Simulation summary

Compound; Space group; System; Functional; Theoretical energy gap [eV]
Ti3IrSi4; Pm; -3% uniaxial strain along [001]; PBEsol; 0.0